{"compound": "pristine RuAl (110) facet", "system": "Cl atom (bonded to Ti, and to Ru of the surface; one of 4 alike) of intact adsorbed TiCl4, coverage 1.00 per nm²", "method": "RPBE ΔSCF on r2SCAN+rVV10 geometries", "remark": "its lab check passed, but had no case like this; partly dissociated, with a bond stretched by over 18%; at best metastable, as a reacted form is lower", "binding energy E_b of the chlorine 2p3/2 level with respect to the Fermi energy after calibration to one experimental line [eV]": 198.53}
{"compound": "clean Ru(0001) surface", "system": "band of the torsion of CH3 bonded to Ru and Si (2 modes per cell) at the reacting site before the step Cl* + SiMe3* → SiMe3Cl (earlier: SiMe3Cl dissociates at its bond to Cl), 1.0 nm² cell", "method": "PBEsol", "remark": "such values missed their lab check in r2SCAN+rVV10", "mean harmonic wavenumber weighted by IR intensity [1/cm]": 339}
{"compound": "gas-phase reaction TeMeCl → TeMe + Cl", "method": "a collision-limit estimate on ωB97M-V//PBE0-D3(BJ)", "remark": "not checked against measurements; spin-orbit coupling is treated only roughly", "upper-bound log10 k(p→∞) at 200 °C, with k in s⁻¹": -12.5, "upper-bound log10 k(p→∞) at 300 °C, with k in s⁻¹": -7.6, "upper-bound log10 k(p→∞) at 400 °C, with k in s⁻¹": -4.1}
{"compound": "GaAs", "space_group": "F-43m, no. 216", "system": "Cr_Ga substitutional defect at a 30° Shockley partial with As core, Burgers vector 1/6⟨112⟩, line along ⟨110⟩, glide plane (111), core structure: glide set, with its core atoms paired along the line, one defect per 16.0 Å of line", "method": "r2SCAN", "remark": "this method missed its lab check in Si; includes the potential of a charged line, which depends on the cell", "dislocation binding energy for a Fermi level 0.1 eV above the valence band maximum, positive if attractive [eV]": 0.58, "dislocation binding energy for a Fermi level 0.65 eV above the valence band maximum, positive if attractive [eV]": 1.09}
{"compound": "Si(111), with one H on each top Si atom", "system": "etch step (*Si)Ge(OH)3 + HF(g) + H2O(g) → *SiH + GeF(OH)3(g) + H2O(g) (HF breaking the last Ge-Si back bond, with H2O as the proton's relay), 1.15 nm² cell", "method": "ωB97M-V//r2SCAN+rVV10 with a CCSD(T) cluster correction", "remark": "r2SCAN+rVV10 missed its lab check on barriers", "E(TS) − E(adsorbed state) [eV]": 2.72, "E_TS relative to the separated reactants [eV]": 1.70, "reverse activation barrier relative to the adsorbed products [eV]": 2.44}
{"compound": "GaP", "system": "Hf-on-Ga substitution (Hf_{Ga}), charge +1, no free-carrier scattering, 1e20 defects/cm³, 300 K, relaxation-time approximation", "method": "PBEsol (partly with r2SCAN force constants) + T-matrix and Boltzmann transport", "remark": "the same calculation in r2SCAN missed its lab check on dopants that give free carriers; the defect's scattering is probably a little low; from a small supercell, whose images affect the defect strongly", "frequency below which phonons carry 50% of the heat [THz]": 1.2, "cutoff phonon mean free path for 50% accumulation of κ_lat [nm]": 400}
{"compound": "copper–iridium neutral-atom pair in isolation", "system": "lowest electronic state found, relative to the separate atoms", "method": "scalar-relativistic Hartree-Fock", "remark": "not checked against measurements", "V(r = 0.35 Å) [eV]": 7829.0, "V(r = 0.4 Å) [eV]": 5297.7, "V(r = 0.45 Å) [eV]": 3716.0, "V(r = 0.5 Å) [eV]": 2672.8, "V(r = 0.6 Å) [eV]": 1414.6, "V(r = 0.7 Å) [eV]": 765.2}
{"compound": "aqueous oxidation of the Si-Si bond of Si(OSiH3)(SiH3)2-SiH3 (a cluster model of silicon under its native oxide) by H2O2", "system": "3 further explicit waters, etchant at 1 mol/L, multistep oxidation", "method": "LC-ωPBE-D3(BJ)/SMD//B3LYP-D4", "remark": "this method missed its lab check", "ΔG‡ at 25 °C (maximum rise in G from the reactants or any prior minimum) [kJ/mol]": 128.0, "decadic logarithm of the Eyring–Polanyi rate per bond in s⁻¹ at 25 °C with etchant at 1 mol dm⁻³": -9.6}